| compound | symmetry | case | method | remark | result | observed |
|---|---|---|---|---|---|---|
| orthorhombic AgK2S4Ta | Fddd, #70 | - | r2SCAN meta-GGA | - | calculated band gap 2.77 eV | - |
| hexagonal ThZn2 | P6/mmm, #191 | - | WC | - | calculated band gap 0.00 eV | - |
| orthorhombic ordered Sn0.5Si0.5O2 | Cmmm, #65 | biaxial ε_∥ = +1.5%, (001) plane | HSE06 hybrid DFT | - | calculated smallest direct gap 3.433 eV | - |
| hexagonal La2O3 | P6/mmm, #191 | biaxial ε_∥ = +2%, (0001) plane | DFT (PBEsol) | - | calculated smallest direct gap 1.927 eV | La2O3 (C-form, Ia-3): optical gap 5.6 eV (film, onset of strong absorption, UV absorption edge) |
| trigonal Bi2Mg3 | - | - | DFT (PBEsol) | - | calculated band gap 0.00 eV | Bi2Mg3 (amorphous): optical gap 0.42 eV (film, annealed at 200 K, 40.4 at.% Bi, optical absorption) |
| orthorhombic MoTe8V2W | Pmm2, #25 | +1.5% biaxial strain parallel to (010), zero out-of-plane strain | DFT (PBEsol) | doubtful | density of states within about 0.4 eV of the Fermi level 0.536 states/eV per atom | - |
| orthorhombic In2Ni3Pd3Sb2 | Pmm2, #25 | - | DFT (PBEsol) | - | calculated band gap 0.00 eV | - |
| trigonal ordered Ga0.5Al0.5N | P3m1, #156 | 5 GPa | DFT (PBEsol) | - | lattice constant a 3.122 Å; lattice constant c 10.10 Å; density 4.860 g/cm³; mean distance to the nearest neighbour 1.896 Å; shortest distance from Al to its first shell of neighbours 1.883 Å; longest distance from Al to its first shell of neighbours 1.893 Å | - |